Calculated properties

bare GaN (10-10) substrate, surface Ga atom (bonded to 3 N, and to As of the adsorbate; 0.1 Å below the adsorbate-free surface's top heavy atom) beside intact adsorbed AsH3, 1.01 nm⁻² coverage; r²SCAN on r²SCAN+rVV10 geometries; ground-state partial charge on Ga from Bader analysis 1.49 e; Bader atomic charge q(Ga) in the core-hole final state, hole charge counted 1.75 e
β-phase Ga2O3 (010) facet with a hydroxyl layer of 5.8 terminally bound and 5.8 bridge-bonded OH per nm², Ga atom (in CH4GaO; bonded to O and C, and to 2 O of the surface) of the adsorbed product of the step O-GaMe2* + H2O → O-GaMe(OH)* + CH4 (earlier: GaMe3 binds at O-H and loses Me as CH4), 0.73 nm⁻² coverage; r²SCAN on r²SCAN+rVV10 geometries (remark: the product may have lower forms); ground-state partial charge on Ga from Bader analysis 1.69 e; Bader atomic charge q(Ga) in the core-hole final state, hole charge counted 2.05 e; change in adsorbate Bader electron population from the ground state to the core-hole state (overestimates electron transfer) 0.34
zincblende GaP (F-43m), cadmium on the gallium site complexed with a phosphorus vacancy, charge 0, atom: Ga with 3 P at 2.36 to 2.37 Å and 1 Cd at 3.12 Å, 2.3 Å from the defect; r²SCAN; ground-state q_Bader(Ga) 0.61 e; Δq_Bader(Ga) relative to the pristine bulk -0.19 e
diamond-cubic Ge, substitutional gallium atom complexed with a substitutional antimony atom, at the measured lattice, charge 0, atom: Ga with 3 Ge at 2.41 Å and 1 Sb at 2.61 Å, part of the defect; r²SCAN; ground-state q_Bader(Ga) 0.33 e